Calculated properties

[HSE06] wurtzite zinc monoxide (P63mc), Ag on the Zn site neighboring Na on the Zn site, lowest formation energy configuration for each q (remark: it may have changed its form; not checked against measurements): change in formation energy at +2% biaxial strain in the (001) plane (charge -1, Fermi level at the valence band top) = -335 meV